{"compound": "MnFe2Co2", "space_group": "R-3m", "method": "r2SCAN meta-GGA", "formation energy [eV atom⁻¹]": -0.14}
{"compound": "NiZrN2", "space_group": "R-3m", "method": "r2SCAN meta-GGA", "formation energy [eV atom⁻¹]": -0.74}
{"compound": "NaBa2B17C", "space_group": "P4mm", "method": "r2SCAN meta-GGA", "formation energy [eV atom⁻¹]": -0.38}
{"compound": "MgZn3S4", "space_group": "C2", "method": "r2SCAN meta-GGA", "formation energy [eV atom⁻¹]": -0.98}
{"compound": "CsBI4", "space_group": "Pnma", "method": "r2SCAN meta-GGA", "formation energy [eV atom⁻¹]": -0.68}
{"compound": "AlBN2", "space_group": "P21", "method": "r2SCAN meta-GGA", "formation energy [eV atom⁻¹]": -1.45}
{"compound": "AlTiS3", "space_group": "C2/m", "method": "r²SCAN+U+rVV10", "formation energy [eV atom⁻¹]": -1.36}
{"compound": "Ni2TeS", "space_group": "Pmmn", "method": "r²SCAN+rVV10", "formation energy [eV atom⁻¹]": -0.28}
{"compound": "KAcGe", "space_group": "Pnma", "method": "r2SCAN meta-GGA", "formation energy [eV atom⁻¹]": -0.46}
{"compound": "Zn2CoF6", "space_group": "R-3m", "method": "r²SCAN+U", "formation energy [eV atom⁻¹]": -2.44}
{"compound": "Nd2Tb4O8(O2)", "space_group": "C2/m", "method": "r2SCAN meta-GGA", "formation energy [eV atom⁻¹]": -3.52}
{"compound": "Be3P2", "space_group": "P63/mmc", "method": "r2SCAN meta-GGA", "formation energy [eV atom⁻¹]": -0.24}
{"compound": "Ir2O3F", "space_group": "P2/m", "method": "r2SCAN meta-GGA", "formation energy [eV atom⁻¹]": -0.97}
{"compound": "ScC3Bi4", "space_group": "P3", "method": "r²SCAN+rVV10", "formation energy [eV atom⁻¹]": -0.18}
{"compound": "BaFe12O19", "space_group": "P63mc", "method": "HSE06 hybrid DFT", "formation energy [eV atom⁻¹]": -1.85}
{"compound": "Sr2CrTiO6", "space_group": "P4/mmm", "method": "r²SCAN+U", "formation energy [eV atom⁻¹]": -3.04}